{"formula": "low-density amorphous InGaZnO4 (4.75 g/cm³)", "case": "Ga atom (bonded to 4 O; 3.32 Å from the defect) at interstitial H (charge -1; as H on metal; nearest metals Ga at 1.6 Å, Ga at 3.3 Å, Zn at 3.5 Å, Zn at 3.5 Å and Ga at 3.6 Å)", "xc": "DFT (r2SCAN)", "remark": "not checked against measurements; a learned potential made the glass; usually not the lowest form at this charge; includes a lasting rearrangement of the glass; without the cell's charged background, about 0.2 eV higher per unit of positive charge; with the core hole its sign may differ", "initial-state Ga 1s binding-energy shift (relative to its element's mean in the defect-free film) [eV]": 0.04, "initial-state Ga 1s binding-energy shift (relative to the same atom without the defect) [eV]": -0.03}